Simulation summary

According to r²SCAN+U, SnNi₅F₁₂ in I4₁md, tetragonal has a maximum local moment m_max of 1.76 μB, a saturation magnetisation μ_0M_s of 0.00 T and a min(E_non-FM) − E_FM of -20 meV per magnetic atom.
At the r²SCAN+U level, Co₂CuO₄ in I4₁/amd, tetragonal shows a maximum local moment m_max of 0.67 μB, a saturation magnetisation μ_0M_s of 0.00 T and a min(E_non-FM) − E_FM of -17 meV per magnetic atom.
At the PBEsol level, Ta₃TiO₈ in Immm, orthorhombic shows a maximum local moment m_max of 0.40 μB, a saturation magnetisation μ_0M_s of 0.00 T, an absolute DOS spin polarization at E_F of 0.00 % and a min(E_non-FM) − E_FM of -20 meV per magnetic atom.
According to r²SCAN+rVV10, Cu3VS3 in P63/mmc (remark: the magnetic order is undecided) has a maximum local moment m_max of 1.45 μB, a saturation magnetisation μ_0M_s of 0.00 T, an absolute DOS spin polarization at E_F of 0.00 % and a min(E_non-FM) − E_FM of 0.0 meV per magnetic atom.